Calculated properties

| Compound | Space group | Case | Theory | Near-Fermi-level density of states (DOS, window half-width ≈ 0.4 eV) [states/eV per atom] |
|---|---|---|---|---|
| MgRh4In3 | I4/mmm | Tl substituting for In (site 1 of 2), 16.7% Tl | HSE06 hybrid DFT | 0.163 |
| MoPd9Ag2 | P4/mmm, no. 123 | neutral O in an interstitial position (O_i), 24 atoms per supercell | SCAN | 0.751 |